## methylated a-SiO2 (SiOCH model) with 2.8 Si-CH3 and 1.4 OH per nm², reaction O-H* + Ta(NMe2)5 → O-Ta(NMe2)4* + HNMe2 (Ta(NMe2)5 = pentakis(dimethylamido)tantalum) at a full inhibitor layer of bis(dimethylamino)dimethylsilane (bound by SiMe2(NMe2)2 + H* → SiC4H12N* + C2H7N; 0.7 per nm²), at a gas pressure of 10 Pa, in a 1.45 nm² simulation cell
transition-state theory on rev-vdW-DF2//r²SCAN+rVV10 results
remark: not checked against measurements; from a constrained structure, not a true saddle; one patch of a glass that a learned potential made; the slab may have a lower form; with estimated vibrations
Arrhenius activation energy of the reaction from the adsorbed state (250 °C): 1.07 eV
log10 of the rate constant of the reaction from the adsorbed state in s⁻¹ (250 °C): 3.5
log10 of the reverse rate constant in s⁻¹ (250 °C): 4.1
log10 of the reaction probability per collision (250 °C): -10.8

## amorphous Si3N4, surface groups: 4.3 NH2/nm² + 4.3 NH/nm², reaction MoF6 → MoF5* + F* (opening one of the surface's Si-N bonds), at a gas pressure of 10 Pa, in a 1.16 nm² simulation cell
transition-state theory on r²SCAN+rVV10 results
remark: this method missed its lab check on sticking probabilities; its edge-sharing tetrahedra may be unusually reactive; one patch of a glass that a learned potential made; the slab has a lower form; with estimated vibrations
Arrhenius activation energy of the reaction from the adsorbed state (250 °C): 0.57 eV
log10 of the prefactor of the reaction from the adsorbed state in s⁻¹ (250 °C): 13.0
log10 of the rate constant of the reaction from the adsorbed state in s⁻¹ (250 °C): 7.6
log10 of the reverse rate constant in s⁻¹ (250 °C): 1.0
log10 of the forward rate per site in s⁻¹, ignoring the reverse reaction (250 °C): 4.1